Formula & Case & Functional & Remark & Result \\
\hline
loss of H⁺ and 2 H$_{2}$O from [Ti(OH)$_{4}$(H$_{2}$O)$_{2}$] to form [TiO(OH)$_{3}$]⁻ in water & - & r2SCAN-D4/SMD//B3LYP-D4 with no outer waters and a literature proton hydration energy & the same calculation in ωB97M-V/SMD missed its lab check; the method's mean absolute error on like measurements is 4.0 log units & pK_a at 25 °C 4.5 \\
loss of H⁺ from [Pd(C$_{3}$H$_{4}$N$_{2}$)(H$_{2}$O)$_{3}$]²⁺ to form [Pd(C$_{3}$H$_{4}$N$_{2}$)(OH)(H$_{2}$O)$_{2}$]⁺ in aqueous solution & ligand, in any protonation state: imidazole & ωB97M-V/C-PCM//B3LYP-D4 with no outer waters and a literature proton hydration energy & the same calculation in ωB97M-V/SMD missed its lab check & pK_a at 25 °C -4.2 \\
ionization equilibrium [Zn(C$_{3}$H$_{3}$O$_{4}$)(H$_{2}$O)$_{5}$]⁺ ⇌ H⁺ + [Zn(C$_{3}$H$_{2}$O$_{4}$)(H$_{2}$O)$_{4}$] + H$_{2}$O in aqueous media & ligand, in any protonation state: malonate & r2SCAN-D4/SMD//B3LYP-D4 with no outer waters and a literature proton hydration energy & the same calculation in ωB97M-V/SMD missed its lab check; the method's mean absolute error on like measurements is 4.0 log units & pK_a at 25 °C 1.3 \\
the aqueous equilibrium [GaF(H2O)5]²⁺ ⇌ [GaF(OH)(H2O)4]⁺ + H⁺ & - & DLPNO-CCSD(T)/CBS//B3LYP-D4 plus ωB97M-V/SMD solvation with no outer waters and a literature proton hydration energy & the same calculation in ωB97M-V/SMD missed its lab check; the method's mean absolute error on like measurements is 4.4 log units & pK_a at 25 °C -1.7 \\
deprotonation of [Ge(C$_{6}$H$_{6}$O$_{7}$)(OH)$_{2}$(H$_{2}$O)$_{2}$] in water to give [Ge(C$_{6}$H$_{5}$O$_{7}$)(OH)$_{2}$(H$_{2}$O)]⁻, H$_{2}$O and H⁺ & ligand, in any protonation state: citrate & PBE0-D3(BJ)/SMD//B3LYP-D4 with 12 explicit outer waters & the same calculation in ωB97M-V/SMD missed its lab check; the method's mean absolute error on like measurements is 2.2 log units & pK_a at 25 °C -3.0 \\
reaction [Co(H$_{2}$O$_{2}$)(O$_{2}$)(H$_{2}$O)$_{4}$]⁺(aq) ⇌ [Co(HO$_{2}$)(O$_{2}$)(H$_{2}$O)$_{4}$](aq) + H⁺(aq) & ligand, in any protonation state: peroxide & ωB97M-V/SMD//B3LYP-D4 with no outer waters and a literature proton hydration energy & this method missed its lab check; the method's mean absolute error on like measurements is 4.1 log units; a ligand is largely a radical, so the oxidation state is only formal & pK_a at 25 °C 4.4; standard reaction Gibbs energy at 25 °C 24.8 kJ mol⁻¹ \\
H⁺ release from [Cr(NH$_{3}$)$_{4}$(H$_{2}$O)$_{2}$]³⁺ to form [Cr(NH$_{3}$)$_{4}$(OH)(H$_{2}$O)]²⁺ in aqueous solution & - & r2SCAN-D4/SMD//B3LYP-D4 with 12 explicit outer waters & the same calculation in ωB97M-V/SMD missed its lab check; the method's mean absolute error on like measurements is 2.6 log units & pK_a at 25 °C 0.0 \\
the aqueous equilibrium [BF2(OH)2]⁻ ⇌ [BOF2(OH)]²⁻ + H⁺ & - & ωB97M-V/SMD//B3LYP-D4 with no outer waters and a literature proton hydration energy & this method missed its lab check; the method's mean absolute error on like measurements is 4.1 log units & pK_a at 25 °C 27.3; standard reaction Gibbs energy at 25 °C 155.8 kJ mol⁻¹ \\
reaction [Hg(H$_{2}$O)$_{6}$]²⁺ ⇌ [Hg(OH)(H$_{2}$O)$_{2}$]⁺ + 3 H$_{2}$O + H⁺ in aqueous solution & - & r2SCAN-D4/SMD//B3LYP-D4 with no outer waters and a literature proton hydration energy & the same calculation in ωB97M-V/SMD missed its lab check; the method's mean absolute error on like measurements is 4.0 log units & pK_a at 25 °C -0.4 \\
ionization equilibrium [Cr(OH)(H$_{2}$O)$_{4}$]⁺ ⇌ H⁺ + [Cr(OH)$_{2}$(H$_{2}$O)$_{2}$] + H$_{2}$O in aqueous media & - & r2SCAN-D4/SMD//B3LYP-D4 with 12 explicit outer waters & the same calculation in ωB97M-V/SMD missed its lab check; the method's mean absolute error on like measurements is 2.6 log units & pK_a at 25 °C 5.7 \\
deprotonation of [Ge(H$_{2}$PO$_{4}$)(OH)$_{3}$(H$_{2}$O)] in water to give [Ge(HPO$_{4}$)(OH)$_{3}$]⁻, H$_{2}$O and H⁺ & ligand, in any protonation state: phosphate & LC-ωPBE-D3(BJ)/SMD//B3LYP-D4 with no outer waters and a literature proton hydration energy & the same calculation in ωB97M-V/SMD missed its lab check; the method's mean absolute error on like measurements is 4.1 log units & pK_a at 25 °C -0.5 \\
aqueous equilibrium HBr ⇌ Br⁻ + H⁺ & - & PBE0-D3(BJ)/SMD//B3LYP-D4 with 12 explicit outer waters & the method's mean absolute error on like measurements is 1.6 log units; a species often fell apart among outer waters & pK_a at 25 °C -14.7 \\
the aqueous equilibrium [NbO(OH)2(H2O)3]⁺ ⇌ [NbO(OH)3(H2O)2] + H⁺ & - & LC-ωPBE-D3(BJ)/SMD//B3LYP-D4 with no outer waters and a literature proton hydration energy & the same calculation in ωB97M-V/SMD missed its lab check; the method's mean absolute error on like measurements is 4.1 log units & pK_a at 25 °C 1.4 \\
reaction [AlF$_{2}$(H$_{2}$O)$_{4}$]⁺(aq) ⇌ [AlF$_{2}$(OH)(H$_{2}$O)$_{3}$](aq) + H⁺(aq) & - & DLPNO-CCSD(T)/CBS//B3LYP-D4 plus ωB97M-V/SMD solvation with no outer waters and a literature proton hydration energy & the same calculation in ωB97M-V/SMD missed its lab check; the method's mean absolute error on like measurements is 4.4 log units & pK_a at 25 °C 6.4 \\
acid ionization C$_{2}$H$_{6}$NO$_{2}$⁺(aq) ⇌ H⁺(aq) + C$_{2}$H$_{5}$NO$_{2}$(aq) & ligand, in any protonation state: glycinate & DLPNO-CCSD(T)/CBS//B3LYP-D4 plus ωB97M-V/SMD solvation with no outer waters and a literature proton hydration energy & the same calculation in ωB97M-V/SMD missed its lab check; the method's mean absolute error on like measurements is 3.2 log units & pK_a at 25 °C 3.1 \\
loss of H⁺ from [MoO(H$_{2}$O)$_{5}$]²⁺ to form [Mo(OH)$_{3}$(H$_{2}$O)$_{3}$]⁺ in aqueous solution & - & ωB97M-V/C-PCM//B3LYP-D4 with no outer waters and a literature proton hydration energy & the same calculation in ωB97M-V/SMD missed its lab check & pK_a at 25 °C -3.1 \\
loss of H⁺ from [TeOF$_{4}$(OH)]⁻ to give [TeO$_{2}$F$_{4}$]²⁻ in aqueous solution & - & LC-ωPBE-D3(BJ)/SMD//B3LYP-D4 with no outer waters and a literature proton hydration energy & the same calculation in ωB97M-V/SMD missed its lab check; the method's mean absolute error on like measurements is 4.1 log units & pK_a at 25 °C 8.9 \\
the aqueous equilibrium [Cu(C3H2O4)(H2O)2]⁻ ⇌ [Cu(C3H2O4)(OH)]²⁻ + H2O + H⁺ & ligand, in any protonation state: malonate & PBE0-D3(BJ)/SMD//B3LYP-D4 with 12 explicit outer waters & the same calculation in ωB97M-V/SMD missed its lab check; the method's mean absolute error on like measurements is 2.2 log units & pK_a at 25 °C 8.5 \\
acid ionization C$_{6}$H$_{6}$N$_{3}$⁺(aq) ⇌ H⁺(aq) + C$_{6}$H$_{5}$N$_{3}$(aq) & ligand, in any protonation state: benzotriazole & ωB97M-V/C-PCM//B3LYP-D4 with no outer waters and a literature proton hydration energy & the same calculation in ωB97M-V/SMD missed its lab check & pK_a at 25 °C -4.7 \\
loss of H⁺ from [MnO$_{3}$(OH)]⁻ to give [MnO$_{4}$]²⁻ in aqueous solution & - & ωB97M-V/SMD//B3LYP-D4 with no outer waters and a literature proton hydration energy & this method missed its lab check; the method's mean absolute error on like measurements is 4.1 log units & pK_a at 25 °C 11.3; standard reaction Gibbs energy at 25 °C 64.3 kJ mol⁻¹ \\
loss of H⁺ from [CoCl(H$_{2}$O)$_{5}$]²⁺ to form [CoCl(OH)(H$_{2}$O)$_{4}$]⁺ in aqueous solution & - & r2SCAN-D4/SMD//B3LYP-D4 with 12 explicit outer waters & the same calculation in ωB97M-V/SMD missed its lab check; the method's mean absolute error on like measurements is 2.6 log units; a species may have a lower form & pK_a at 25 °C 1.7 \\
loss of H⁺ from [NbOCl$_{2}$(OH)$_{2}$(H$_{2}$O)]⁻ to give [NbOCl$_{2}$(OH)$_{3}$]²⁻ in aqueous solution & - & r2SCAN-D4/SMD//B3LYP-D4 with 12 explicit outer waters & the same calculation in ωB97M-V/SMD missed its lab check; the method's mean absolute error on like measurements is 2.6 log units & pK_a at 25 °C 1.1 \\
acid ionization N$_{2}$H$_{5}$⁺(aq) ⇌ H⁺(aq) + N$_{2}$H$_{4}$(aq) & ligand, in any protonation state: hydrazine & ωB97M-V/SMD//B3LYP-D4 with 12 explicit outer waters plus a DLPNO-CCSD(T) correction found without them & the method's mean absolute error on like measurements is 1.0 log units & pK_a at 25 °C 7.2 \\
deprotonation of [Ta(C$_{6}$H$_{6}$O$_{7}$)(OH)$_{3}$(H$_{2}$O)] in water to give [Ta(C$_{6}$H$_{5}$O$_{7}$)(OH)$_{3}$]⁻, H$_{2}$O and H⁺ & ligand, in any protonation state: citrate & PBE0-D3(BJ)/SMD//B3LYP-D4 with no outer waters and a literature proton hydration energy & the same calculation in ωB97M-V/SMD missed its lab check; the method's mean absolute error on like measurements is 4.1 log units & pK_a at 25 °C -1.1 \\